Simulation summary

Au₅Y₄La [#123] was studied in DFT (r2SCAN), where its ε″ (interband, 0.5 eV) equals 80, its ε″ (interband, 0.75 eV) equals 47, its ε″ (interband, 1 eV) equals 30, its ε″ (interband, 1.25 eV) equals 15, its ε″ (interband, 1.5 eV) equals 8.4 and its ε″ (interband, 2 eV) equals 8.5.
Within r2SCAN shifted to the HSE06 gap, Cs2K4Cu2O5 [C2/m] is found to have a n(589 nm) at 43° from c of 1.72, a refractive index at 589 nm for light polarized along b of 1.92 and a real part of the refractive index at 589 nm with the electric field 45° off the a axis of 2.27.
Sc2Zn2In [Cmmm] was studied in DFT (r2SCAN), where its elastic tensor component C11 equals 151 GPa, its elastic tensor component C12 equals 51.4 GPa, its elastic tensor component C13 equals 59.7 GPa, its elastic tensor component C22 equals 151 GPa, its elastic tensor component C23 equals 51.9 GPa and its elastic tensor component C33 equals 103 GPa.
CaLa3Sn12 [P4/mmm] was studied in DFT (r2SCAN), where its average Bader volume per Ca atom equals 14.4 Å3, its average Bader volume per La atom equals 23.0 Å3 and its average Bader volume per Sn atom equals 29.6 Å3.
Within DFT (r2SCAN), SnInNb₆ [#38] is found to have an absorption cross section per unit volume of a small sphere in water from 400 to 700 nm of 11 μm²/μm³ and an absorption cross section per unit volume of a small sphere in water from 700 to 1350 nm of 3.8 μm²/μm³.
Within r2SCAN+rVV10, BiYLaTe [#160] is found to have a density of states at the Fermi energy of 0.43 per eV per atom.
Th₂PdSe₄ [#43] was studied in r2SCAN+rVV10, where its V_zz(Th) equals 8.63 ×10²¹ V/m², its (V_xx − V_yy)/V_zz at the Th site equals 0.70, its Th NQCC (absolute value) equals 649 MHz and its highest zero-field quadrupole resonance frequency of the Th nuclei equals 180 MHz.
GaNi₂La₂ [#65] was studied in DFT (r2SCAN), where its real permittivity ε′ at 633 nm equals -3.0 and its absorptive part ε_2 of the complex permittivity for 633 nm light equals 22.
Sn₃Sr₅F [#140] was studied in DFT (r2SCAN), where its plasma energy equals 1.16 eV, its root mean square (RMS) electron velocity on the Fermi surface equals 2.03 ×10⁵ m/s, its figure of merit ρ_0λ equals 82.4 ×10⁻¹⁶ Ω m², its lowest Drude plasma frequency equals 0.95 eV, its largest principal value of ω_p equals 1.49 eV and its product of bulk resistivity and mean free path (ρ_0λ) along the optimal axis equals 50.9 ×10⁻¹⁶ Ω m².
Ir₄Ca₂Ge₃Sb [#115] was studied in DFT (r2SCAN), where its ΔE_f equals -0.6 eV/atom.
Within DFT (r2SCAN), Rh₄MgLa₂Ge₃ [#115] is found to have a 5d orbital population per La atom (occupied states) of 2.1, an occupied La 5d band centre relative to E_F of -2.66 eV, a 4f orbital population per La atom (occupied states) of 0.2, an occupied La 4f band centre relative to E_F of -1.94 eV, a 4d orbital population per Rh atom (occupied states) of 8.4 and an occupied Rh 4d band centre relative to E_F of -2.69 eV.
InTl₅Cl₆ [#12] was studied in hybrid DFT (HSE06), where its calculated energy gap equals 2.7 eV.